r2SCAN ΔSCF on r2SCAN+rVV10 geometries run on clean Ti(0001), N atom (in NH2; bonded to 2 H, and to 3 Ti of the surface) of the adsorbed product of the step NH3 → NH2* + H* (NH3 dissociates at a bond to H), adsorbate coverage of 0.84 per nm² (remark: its lab check passed, but had no case like this; the product may have lower forms) finished: N 1s binding energy (referenced to the Fermi level, calibrated to one measured line) = 398.49 eV
r2SCAN meta-GGA run on three-N-backbonded Ga dangling bond plus CH3 near the interface between Si3N4 and the polar faces of GaN, 0.6 Å deep in GaN, interface 1, Ga-face (0001) GaN/Si3N4 (remark: one site in one model; a metastable level in HSE06; the glass itself may hold the carrier; a lower structure may be missing; the carrier is trapped on other atoms nearby; its depth differs with its charge; the same calculation in HSE06 missed its lab check) finished: thermodynamic charge-state transition energy (+1/0) from the valence band top of GaN = 0.33 eV
r2SCAN meta-GGA run on zinc-blende GaAs, arsenic self-interstitial (As_i), μ_tot(q = 0) = 1 μB, μ_tot(q = -1) = 0 μB, q = 0 in a metastable atomic configuration (remark: this method missed its lab check) finished: (−1/0) defect level above the top of the valence band = 0.71 eV, (−1/0) defect level below the bottom of the conduction band = 0.25 eV
r2SCAN + transition-state theory run on H interstitial in amorphous In-W-Zn-O (In:W:Zn = 3:1:2), simulation cell of 155 atoms, sample ID 5 (remark: a learned potential made the glass; the activation energy is too high, to judge by measurements on In-Ga-Zn oxides) finished: lg(D / cm² s⁻¹) at 100 °C for q = +1 = -17.9, lg(D / cm² s⁻¹) at 200 °C for q = +1 = -14.5, lg(D / cm² s⁻¹) at 300 °C for q = +1 = -12.3, lg(D / cm² s⁻¹) at 400 °C for q = +1 = -10.8
BEEF-vdW on rev-vdW-DF2 geometries run on unmodified NiAl (110) surface, ordered monolayer of the phosphonic acid C8H19O3P (R-PO(OH)2 → RPO3H* + ½ H2, R = octyl) (remark: not checked against measurements; a small difference, which magnifies errors) finished: reaction energy ΔEr per molecule inserted into the monolayer (from 3.46 to 4.33 molecules/nm², negative if downhill) = -2.9 eV
rev-vdW-DF2//r2SCAN+rVV10 run on 3C-SiC(001)-2×1 with H on all other surface sites, reaction H(g) + Cl* → HCl(g) (abstraction by a radical) at a surface Si atom, neighbouring Si capped by H, 1.52 nm² simulation cell (remark: r2SCAN+rVV10 missed its lab check on barriers) finished: activation barrier relative to the adsorbed state = 0.25 eV, transition-state energy relative to the separated reactants = 0.18 eV, reverse activation energy from the adsorbed products = 0.56 eV, Ea,overall incl. desorption (largest energy increase from any state to a later one) = 0.25 eV
CCSD(T) with measured sublimation enthalpies run on reaction Rh(C2H4)2(acac)(g) + 16 H2O(g) → Rh(s) + 9 CO2(g) + 47/2 H2(g), acac: acetylacetonate finished: ΔH_298K for the reaction = 6.54 eV
GGA-PBEsol run on amorphous InGaZnO4 surface carrying 6.9 × 10¹⁴ OH/cm², band of the O-H stretch of OH bonded to two Zn (one mode per cell) at the reacting site before the step O-H* + TiCl4 → O-TiCl3* + HCl, cell area 1.2 nm² (remark: not checked against measurements; one small patch, and a learned potential made the glass) finished: infrared band strength per cell for out-of-plane polarisation = 15 km/mol